Calculations on monoclinic ordered In0.5Al0.5S (Cm, no. 8) with sX-LDA yield a calculated smallest direct gap of 1.240 eV.
Calculations on a nanosheet of HfTaS2Se2 (+2.4% biaxial strain in its plane) with PBEsol yield a work function of 5.0 eV.
With PET-OMat-S (machine-learned potential), we obtain for tetragonal Co2TiSi2 (I4/mmm, no. 139) a shear modulus (Hill average) of 74.62 GPa, a Young's modulus (Hill average) of 195.9 GPa, an elastic constant C11 of 248.8 GPa, an elastic constant C12 of 135.7 GPa, an elastic constant C13 of 124.9 GPa and an elastic constant C33 of 302.1 GPa.
Calculations on orthorhombic CsPbI3 (Cmcm, no. 63) with PBEsol yield a calculated smallest direct gap of 2.280 eV.
Calculations on cubic VAu3 (Pm-3m, no. 221) with PET-OMat-S (machine-learned potential) yield a lowest optical phonon at the zone centre (negative if imaginary) of 69.38 cm⁻¹.
Calculations on rhombohedral ordered IrSbTe0.25S0.75 (R3, no. 146) with MS-B86bl (remark: doubtful) yield an electron effective mass of 0.73 electron masses.
With N12, we obtain for orthorhombic ordered In0.2Ga0.8P0.6Sb0.4 (Imm2, no. 44) (+0.8% uniaxial strain along [001]) (remark: doubtful: the gap is so narrow that the bands may be crossed or inverted) a calculated band gap of 0.1 eV.
With HSE06, we obtain for monoclinic Sr2P2O2Se3 (C2/m, no. 12) a density of 4.339 g/cm³, a mean distance to the nearest neighbour of 2.141 Å, a lattice constant a of 13.25 Å, a lattice constant b of 3.831 Å, a lattice constant c of 9.527 Å and a β of the conventional cell of 126.8 °.